Calculated properties

According to PBEsol, Fe$_{2}$Pd$_{6}$Au [Fmmm] (without spin polarization) (remark: doubtful) has an E − E$_{FM}$ (reference started ferromagnetic) of 1029 meV per Fe atom. At the PBEsol level, Ni8Li3ZnGe4 [I4/mmm] shows a theoretical band gap of 0.0 eV. At the HSEsol level, Ga4B3N7 [R3m] shows a theoretical E$_{g}$^dir of 4.023 eV and a hole effective mass (harmonic mean over directions) of 0.545 m_0. According to HSE12s, YCo2P2 [I4/mmm] has a net magnetization of 0.5 μ_B/atom. At the LDA level, Ge8H19AlCl2N2 [P21] shows a theoretical E$_{g}$^dir of 2.926 eV. According to HSE06, Nb$_{2}$CoCu [I4/mmm] has an electronic density of states near the Fermi level (within about 0.2 eV) of 0.704 states/eV per atom. At the PBEsol level, Ca$_{2}$ScAgS$_{4}$ [P2/m] shows a mean atomic volume of 20 Å3/atom. According to PBEsol, ordered IrSbTe$_{0.25}$S$_{0.75}$ [R3] (same cell size and shape as Ir$_{4}$Bi$_{4}$TeS$_{3}$) has an onset energy of strong light absorption (abs. coeff. 10/μm) of 1.552 eV, a reflectance at 589 nm of 52.31 %, a refractive index at a wavelength of 589 nm of 5.330, an imaginary part of the refractive index at 589 nm of 2.153, a refractive index at a wavelength of 193 nm of 1.538 and an imaginary part of the refractive index at 193 nm of 2.428. According to r2SCAN+rVV10, Ga$_{3}$Al$_{3}$P$_{4}$As$_{2}$ [P3m1] has a theoretical E$_{g}$^dir of 1.909 eV. According to r2SCAN, TiMoTaO$_{6}$ [P$\bar{3}$1c] (+1.5% [11$\bar{2}$0] uniaxial strain) has a largest single-site spin moment (m$_{max}$) of 2.417 μ_B, a total energy per atom referenced to zero strain of 2.102 meV per atom and a tension-positive uniaxial stress of 4.170 GPa. At the PBEsol level, Mg$_{3}$Ni$_{3}$P$_{4}$ [P$\bar{4}$3m] shows a mean atomic volume of 16 Å3/atom. According to LDA, C$_{6}$BrI$_{2}$N$_{3}$O$_{6}$ [C2] (remark: doubtful) has a conduction-band effective mass of 4.64 m_0. At the B1WC level, Na$_{2}$BePbP$_{2}$ [P3m1] (biaxial ε$_{∥}$ = -2%, (0001) plane) shows a theoretical E$_{g}$^dir of 1.163 eV, a total energy per atom referenced to zero strain of 8.244 meV per atom and an avg. in-plane stress (+ = tension) of -3.017 GPa. According to LDA, TiAu$_{3}$ [Pmmn] (remark: doubtful: it includes the strain energy of another functional's geometry) has a ΔE$_{f}$ of -0.4 eV per atom. At the PBEsol level, Nb3TaVN5 [Cm] (+1% biaxial strain in the (001) plane) shows a total energy per atom referenced to zero strain of 4.253 meV per atom and an avg. in-plane stress (+ = tension) of 6.859 GPa. According to BEEF-vdW, ordered Hf$_{0.5}$Zr$_{0.5}$MoO$_{5}$ [P$\bar{1}$] (remark: doubtful: it includes the strain energy of another functional's geometry) has a ΔE$_{f}$ of -2.6 eV per atom.